Computed values

CaTiO3 perovskite, Ca site shared with 1 Bi and 1 K per 8 formula units, zero-stress geometry, most favorable configuration found, SG Pmm2 / r²SCAN+rVV10 (remark: not checked against measurements; functionals give different space groups) / mean bond length of Ca 2.471 Å / shortest bond of Ca 2.330 Å / effective coordination number of Ca 7.6 / largest displacement of Ca from its ideal site 0.55 Å / mean bond length of Bi 2.396 Å / shortest bond of Bi 2.254 Å
perovskite-type CaTiO3 in which indium replaces 1 of the titanium atoms and fluorine replaces 1 of the oxygen atoms in 8 formula units, most stable arrangement identified, P1 cell fully relaxed at 0 GPa / r²SCAN+rVV10 (remark: not checked against measurements) / mean bond length of Ca 2.448 Å / shortest bond of Ca 2.263 Å / effective coordination number of Ca 7.3 / largest displacement of Ca from its ideal site 0.36 Å / mean bond length of Ti 1.949 Å / shortest bond of Ti 1.787 Å